* Ba-Ir-Cu compound Ba2IrCu in R3m: PBEsol lowest optical phonon at the zone centre (negative if imaginary) 58.41 cm⁻¹
* Ti-Ta-Al compound TiTaAl4 in Amm2: PBEsol lowest optical phonon at the zone centre (negative if imaginary) 168.0 cm⁻¹, electron-phonon coupling constant λ 0.299, electrons' mean free path at 300 K 9.041 nm
* Ti-Ta-Al compound TiTaAl2 in Cmmm: PBEsol lowest optical phonon at the zone centre (negative if imaginary) 125.3 cm⁻¹, electron-phonon coupling constant λ 0.448, electrons' mean free path at 300 K 6.617 nm
* iron gallium silicide (FeGaSi) in F-43m: PET-OMat-S (machine-learned potential) lowest optical phonon at the zone centre (negative if imaginary) 227.7 cm⁻¹